Computed values

monoclinic As$_2$Se$_3$(010) surface by r2SCAN+D4 => E$_{vac}$ − E$_{VBM}$ 5.53 eV